With r2SCAN, we obtain for Ti2Co5Cu (I4/mmm) (remark: doubtful) a near-Fermi-level density of states (DOS, window half-width ≈ 0.4 eV) of 0.583 states/eV per atom, a spin polarization near E_F of -83.35 % and a maximum spin magnetic moment on a single atom of 1.438 μB.
With HSE06, we obtain for orthorhombic TiCu2Ni3 (Imm2, no. 44) a near-Fermi-level density of states (DOS, window half-width ≈ 0.4 eV) of 0.407 states/eV per atom, an isotropic shear modulus μ (Hill approximation) of 68.38 GPa, a Young's modulus E in the Hill approximation of 181.5 GPa, a max. Γ phonon freq. (computed cell) of 432.1 cm^-1, a TiCu5–TiNi5 mixing energy (F-43m endmembers as reference) of 8.947 meV per atom and a VRH Poisson's ratio of 0.327.
With PBEsol, we obtain for orthorhombic AgGaSTe (I2_12_12_1, no. 24) an electron effective mass m* of 0.08 m0.
Calculations on a (10-11) slab of rhombohedral Ag4Sn2Se5 (R-3m, no. 166) (7.2 Å film) with HISS yield a near-Fermi-level density of states (DOS, window half-width ≈ 0.2 eV) of 0.393 states/eV per atom.
Calculations on Mg6AuBi2 (P-62m) with HSE06 yield a near-Fermi-level density of states (DOS, window half-width ≈ 0.4 eV) of 0.199 states/eV per atom.
Calculations on a (0001) slab of hexagonal Ba3IrC3N3 (P6_3/m, no. 176) (11.4 Å film) with N12-SX yield a theoretical band gap E_g of 0.54 eV.
With r2SCAN, we obtain for orthorhombic CaAgAu3P2 (Amm2, no. 38) an average distance between Au and its 9 nearest neighbours of 2.909 Å.
Calculations on a neutral As vacancy defect (VAs) in hexagonal Ti5As3 (P6_3/mcm, no. 193) (32-atom cell) with PBEsol yield a near-Fermi-level density of states (DOS, window half-width ≈ 0.4 eV) of 0.917 states/eV per atom.